Calculated properties

According to GGA-PBEsol, AgBa in Pnma has a calculated band gap of 0.00 eV.
At the HSE06+D3 level, Nb₂MoO₁₃Se₂ in C2 shows a calculated band gap of 4.10 eV.